First-principles data

1. Hf$_{3}$TiS$_{6}$Se$_{2}$ [#8], atomically thin sheet, 1 layer: HSE06+D3 theoretical minimum direct band gap 1.281 eV
2. Tl$_{4}$InBr$_{5}$ [#87], (100) surface plane, 15.5 Å film: PBEsol theoretical minimum direct band gap 1.697 eV
3. CaSnF$_{6}$ [#225], (001) surface plane, 12.7 Å film: PBEsol theoretical minimum direct band gap 5.089 eV
4. ordered W$_{0.5}$Mo$_{0.5}$O$_{3}$ [#6]: GW (G0W0@r2SCAN) theoretical minimum direct band gap 3.878 eV
5. Ca2SnO4 [Pbam], (100) surface, 11.5 Å film: HSE06 theoretical minimum direct band gap 3.144 eV; vs experiment: bulk Ca2SnO4 (Pbam): band gap 5.05 eV
6. CuIn2Se3Cl [Cm], (010) surface, 4.1 Å film: PBEsol theoretical minimum direct band gap 0.942 eV
7. Pb$_{2}$HgS$_{2}$I$_{2}$ [#12], (010) surface plane, 4.4 Å film: HISS theoretical minimum direct band gap 3.549 eV
8. CsPbTlBr$_{6}$ [#149]: HSE06 theoretical minimum direct band gap 2.600 eV